Compound  Space group  System  Theory  Result
Mn-Ga compound MnGa4  No. 229  uniaxially strained by +3% along [111], zero transverse strain  PBE  mean NN distance 2.453 Å; d_min(Mn–first shell) 2.440 Å; d_max from Mn to its first coordination shell 2.505 Å
BaTiTe3 (barium titanium telluride)  No. 194  +2% (0001) biaxial strain, out-of-plane dimension fixed  r2SCAN  mean NN distance 3.010 Å; d_min(Te–first shell) 2.789 Å; d_max from Te to its first coordination shell 2.789 Å
TaMoS4 (tantalum molybdenum sulfide)  -  2D sheet, in-plane strain: +3%, biaxial  PBEsol  mean NN distance 2.434 Å; thickness between the outermost atoms 3.050 Å; d_min(S–first shell) 2.429 Å; d_max from S to its first coordination shell 2.474 Å
NbS2 (niobium sulfide)  -  2D sheet  PBE  mean NN distance 2.482 Å; thickness between the outermost atoms 3.080 Å; unit-cell edge length a 3.375 Å; cell length b 5.842 Å; average Nb-site bond length (8 nearest neighbors) 2.706 Å